r2SCAN meta-GGA run on SrMgIr (space group Pnma) finished: states at the Fermi level = 0.45 per eV per atom
r2SCAN meta-GGA run on LaPdAuSn2 (space group I-4m2) finished: states at the Fermi level = 0.38 per eV per atom
r2SCAN meta-GGA run on Y3In11 (space group Immm) finished: states at the Fermi level = 0.45 per eV per atom
r2SCAN meta-GGA run on Au3Sb2 (space group P-3m1) finished: states at the Fermi level = 0.47 per eV per atom
r2SCAN meta-GGA run on Fe3Al8 (space group C2/c) finished: states at the Fermi level = 0.25 per eV per atom
r2SCAN meta-GGA run on BaAg3Zn (space group P63/mmc) finished: states at the Fermi level = 0.40 per eV per atom
r2SCAN meta-GGA run on Zr3Zn11 (space group Immm) finished: states at the Fermi level = 0.47 per eV per atom
r2SCAN meta-GGA run on Rh3PdGe4 (space group Pm) finished: states at the Fermi level = 0.27 per eV per atom
r2SCAN meta-GGA run on Nb2Ni2In (space group P4_2/mnm) finished: states at the Fermi level = 0.58 per eV per atom
r2SCAN meta-GGA run on CoNi2Be3 (space group Cmmm) finished: states at the Fermi level = 0.22 per eV per atom
r2SCAN meta-GGA run on CaLaPtAu (space group F-43m) finished: states at the Fermi level = 0.58 per eV per atom
r2SCAN meta-GGA run on NpCd11 (space group Pm-3m) finished: states at the Fermi level = 0.28 per eV per atom
r2SCAN meta-GGA run on Sr2Au4Ge3Bi (space group P-4m2) finished: states at the Fermi level = 0.40 per eV per atom
r2SCAN meta-GGA run on Ti3PdZn2 (space group P4mm) finished: states at the Fermi level = 0.52 per eV per atom
r2SCAN meta-GGA run on K3Na2TlF9 (space group P-3m1) finished: states at the Fermi level = 0.69 per eV per atom
r2SCAN meta-GGA run on La2Ni4BiSb3 (space group P-4m2) finished: states at the Fermi level = 0.46 per eV per atom
r2SCAN meta-GGA run on Mg6RhAg2 (space group P-3m1) finished: states at the Fermi level = 0.36 per eV per atom
r2SCAN meta-GGA run on L10 PtZn finished: states at the Fermi level = 0.21 per eV per atom
r2SCAN+U run on quadruple perovskite YCu3Mn4O12 finished: states at the Fermi level = 0.14 per eV per atom
r2SCAN meta-GGA run on NbSi (space group P2_12_12_1) finished: states at the Fermi level = 0.36 per eV per atom
r2SCAN meta-GGA run on Ti3Ru5P4 (space group Pm) finished: states at the Fermi level = 0.52 per eV per atom
r2SCAN meta-GGA run on CaRuIrGe2 (space group I-4m2) finished: states at the Fermi level = 0.48 per eV per atom
r2SCAN+rVV10 run on La4AuAsS2 (space group P2/m) finished: states at the Fermi level = 0.67 per eV per atom
r2SCAN meta-GGA run on LaCo4Ge4 (space group I4/m) finished: states at the Fermi level = 0.55 per eV per atom